Calculated properties

crystal	space group	case	method	lowest optical phonon at the zone centre (negative if imaginary) [cm⁻¹]
ordered Hf1.5Ti1.5Al3C5	P-3m1	-	PET-OMat-S (machine-learned potential)	54.85
CHf2N	P4/mmm	(001) biaxial strain, ε = -1.6%	PET-MAD-S 1.6 (machine-learned potential)	139.0